Simulation summary

Crystal & Symmetry & System & Method & DOS near E$_{F}$ (about ±0.2 eV) [states/eV per atom] \\
\hline
BaIn$_{2}$Ir(001) surface & Cmcm & t$_{film}$ = 8.1 Å & WC & 0.676 \\